Simulation summary

crystal, system, method, result
neutral As atom interacting with a neutral Tc atom in vacuum, "unrestricted formalism, lowest electronic state obtained", scalar-relativistic r2SCAN, ⟨S^2⟩ at 2.2 Å separation 6.35
an isolated pair of neutral Cu and Kr atoms, "lowest electronic state found, spin-unrestricted", scalar-relativistic r2SCAN, ⟨S^2⟩ at 0.25 Å separation 0.76; ⟨S^2⟩ at 0.3 Å separation 0.75; ⟨S^2⟩ at 0.35 Å separation 0.76; ⟨S^2⟩ at 0.4 Å separation 0.76; ⟨S^2⟩ at 0.45 Å separation 3.75; ⟨S^2⟩ at 0.5 Å separation 0.76